First-principles data

| Formula | Functional | Remark | Result |
|---|---|---|---|
| Im-3m V(100) on Fd-3m C(111) | r²SCAN+rVV10 | - | d_min (film–substrate) 2.12 angstrom |
| Mo3W–a-HfO2 interface | r²SCAN | a learned potential made the glass; this method failed a lab check: effective work function on HfO₂ | EWF 3.873 eV |
| tetragonal SnO2(101)/orthorhombic PbZrO3(011) heterojunction | r²SCAN+rVV10 with HSE06 band edges | - | ΔEv (SnO2 relative to PbZrO3) -1.27 eV; ΔEc (SnO2 relative to PbZrO3) -1.95 eV |
| monolayer MoSSe (S side down) on Ti3C2Cl2 | r²SCAN+rVV10 with HSE06 band edges | this method failed a lab check: a barrier's change between two contacts, against spectra | n-type Schottky barrier height 0.321 eV; p-type Schottky barrier height 1.626 eV |